HSE06 on r2SCAN geometries run on low-density amorphous InGaZnO4 (4.75 g/cm³), O atom (bonded to 2 Ga and 1 Zn at 1.85 to 2.04 Å), defect-free, melt-quenched sample 1 (remark: such values missed their lab check; a learned potential made the glass) finished: ¹⁷O quadrupolar coupling constant C_Q = 4.43 MHz
LAK on r2SCAN geometries run on amorphous oxide with a metal composition of In:Ga:Zn = 2:1:1, O atom (bonded to 3 In and 1 Ga at 1.82 to 2.35 Å), defect-free, melt-quenched sample 4 (remark: such values missed their lab check; a learned potential made the glass) finished: ¹⁷O quadrupolar coupling constant C_Q = -3.23 MHz